Computed values

r²SCAN+rVV10 predicts that InSn2Se3 (space group Immm) has an ε′(633 nm) of 15 and an absorptive part ε2 of the complex permittivity for 633 nm light of 27.